Calculated properties

formula	space group	functional	result	measured
Ba₂LaAg	P4mm	r²SCAN	largest sphere-integrated spin magnetisation 0.26 μB	-
KNi₃(PO₄)(P₂O₇)	P2₁/c	r2SCAN+U	largest sphere-integrated spin magnetisation 1.75 μB; total energy of the lowest non-AM ordering minus that of the lowest AM ordering -0.9 meV per magnetic atom	-
BiZnFeO₅	P2₁/c	r2SCAN+U	largest sphere-integrated spin magnetisation 3.87 μB; avg. spin splitting (VBM − 1 eV to VBM) 0.021 eV; average spin splitting in the lowest 1 eV of unoccupied states 0.049 eV	-
V2Pd8Sb	C2/m	r²SCAN	largest sphere-integrated spin magnetisation 1.72 μB	-
TaV2Te6	C2/m	r2SCAN+rVV10	largest sphere-integrated spin magnetisation 1.74 μB	-
RbGdCdSe₃	Cmcm	r2SCAN+rVV10	largest sphere-integrated spin magnetisation 6.99 μB; total energy of the lowest non-AM ordering minus that of the lowest AM ordering -1.3 meV per magnetic atom	-
Tl₂CaNiF₆	Fm3̄m	r2SCAN+U	largest sphere-integrated spin magnetisation 1.76 μB	-
CoPt9Cu2	P4/mmm	r²SCAN	largest sphere-integrated spin magnetisation 2.33 μB	-
Sr₂CuRhO₅	Cmc2₁	r2SCAN+U	largest sphere-integrated spin magnetisation 0.55 μB; total energy of the lowest non-AM ordering minus that of the lowest AM ordering -7.5 meV per magnetic atom	-
CoSO₄	Pnma	r2SCAN+U	largest sphere-integrated spin magnetisation 2.61 μB; avg. spin splitting (VBM − 1 eV to VBM) 0.015 eV; average spin splitting in the lowest 1 eV of unoccupied states 0.002 eV; total energy of the lowest non-AM ordering minus that of the lowest AM ordering 1.2 meV per magnetic atom	ordered moment 3.8 μB (β, for Co, 4.2 K)
NiIr₂	P3̄m1	r²SCAN	largest sphere-integrated spin magnetisation 0.64 μB	-
Rh₂VSi	Cmcm	r²SCAN	largest sphere-integrated spin magnetisation 1.47 μB	-
Na₃Mg₂NpSe₆	C2/m	r²SCAN	largest sphere-integrated spin magnetisation 2.65 μB	-
Ca₇IrN₆	Ibam	r²SCAN	largest sphere-integrated spin magnetisation 0.81 μB	-
MnPd₂Au₃	Fddd	r²SCAN	largest sphere-integrated spin magnetisation 4.33 μB	-
BiFeSc₂O₆	R3	r2SCAN+U	largest sphere-integrated spin magnetisation 4.01 μB	-
Ti₆FeNi	I4/mmm	r²SCAN	largest sphere-integrated spin magnetisation 1.21 μB	-
TiCu₅Zn₄	P4/mmm	r²SCAN	largest sphere-integrated spin magnetisation 0.64 μB	-
La2NiPdO6	P21/c	r2SCAN+U	largest sphere-integrated spin magnetisation 1.62 μB; total energy of the lowest non-AM ordering minus that of the lowest AM ordering -18 meV per magnetic atom	-
Gd₆WO₁₂	R3̄	r²SCAN	largest sphere-integrated spin magnetisation 6.83 μB	-
Ti2Se	C2/m	r²SCAN	largest sphere-integrated spin magnetisation 0.74 μB	-
Rb₃Ba₂NpSe₆	C2/m	r2SCAN+rVV10	largest sphere-integrated spin magnetisation 2.66 μB	-
Fr₂EuInI₆	Fm3̄m	r2SCAN+rVV10	largest sphere-integrated spin magnetisation 6.75 μB	-
V5As4	I4/m	r²SCAN	largest sphere-integrated spin magnetisation 0.46 μB	-
VCuSn₄	P4/mcc	r²SCAN	largest sphere-integrated spin magnetisation 1.72 μB	-
LaCoZn	C2/m	r²SCAN	largest sphere-integrated spin magnetisation 1.33 μB	-
V₄CoAuC₂	P6̄m2	r²SCAN	largest sphere-integrated spin magnetisation 1.74 μB	-
RbMnInCl₄	P2₁/m	r2SCAN+U+rVV10	largest sphere-integrated spin magnetisation 4.29 μB	-
Na₂NiPtO₄	P2/m	r2SCAN+U	largest sphere-integrated spin magnetisation 1.69 μB	-
CsK₂TcBr₈	P2/m	r2SCAN+rVV10	largest sphere-integrated spin magnetisation 2.17 μB	-
CrPd₉Cu₂	P4/mmm	r²SCAN	largest sphere-integrated spin magnetisation 3.33 μB	-
BaMnSnF₆	P3	r2SCAN+U	largest sphere-integrated spin magnetisation 4.21 μB	-